Computed values

PBEsol on HSE06 geometries predicts that Sn on Ga's site next to a vacancy of As in zinc-blende GaAs (F-43m) (charge +1, spin 1/2, about Cs symmetry, nucleus: As with 4 Ga at 2.44 to 2.50 Å, 2.5 Å from the atom with the most spin) (remark: this charge is never the stable one; the isotropic part lacks core polarization; in a test radical the isotropic part was over 25% off the all-electron value) has a Fermi contact hyperfine constant of ⁷⁵As of 110 MHz and a ⁷⁵As anisotropic hyperfine constant b (A∥ = a + 2b) of 12.4 MHz.